Simulation summary

We ran r²SCAN ΔSCF on r²SCAN+rVV10 geometries on a surface Ni atom (bonded to 4 Si, and to Cl of the adsorbate; 0.1 Å above the adsorbate-free surface's top heavy atom) beside intact adsorbed BCl3 on clean NiSi(010) slab (Miller indices referred to the Pnma cell with b shortest) (0.89 nm⁻² coverage) (remark: its lab check passed, but had no case like this; the thin slab distorts; the surface is metastable, as it has a lower form; at best metastable, as a reacted form is lower) and found that its Ni 2p3/2 core-level shift with respect to the substrate line is -0.83 eV, its initial-state contribution to the Ni 2p3/2 core-level shift relative to the substrate peak is -0.81 eV and its final-state (screening) contribution to the Ni 2p3/2 binding energy shift from the substrate line is -0.02 eV.